the reaction Ta(N(CH3)2)2(NH3)* → Ta(HN(CH3)2)(N(CH3)2)(NH2)* on N-terminated ε-TaN(10-11); RPBE//rev-vdW-DF2; reaction barrier measured from the adsorbed reactant: 0.85 eV
amorphous SiO₂ surface bearing 4.1 OH groups per nm², reaction O-H* + Mo(cht)(CO)3 → O-Mo(CO)3(cht·H)* (Mo(cht)(CO)3 = tricarbonyl(cycloheptatriene)molybdenum) at a full inhibitor layer of butylphosphonic acid (bound by BuPO3H2 + OH* → PC4H10O3* + H2O; 3.4 per nm²), less one molecule per cell,, 1.45 nm² periodic slab, gas held at 10 Pa; transition-state theory on optB88-vdW//r2SCAN+rVV10 (remark: not checked against measurements; one patch of a glass that a learned potential made; the product can fall back, so it assumes a further step that takes 1 s; the slab has a lower form; with estimated vibrations); log10 of the net turnover frequency in s⁻¹ at 150 °C, neglecting competing reactions: -17.0; log10 of the net turnover frequency in s⁻¹ at 250 °C, neglecting competing reactions: -16.5; log10 of the net turnover frequency in s⁻¹ at 350 °C, neglecting competing reactions: -16.1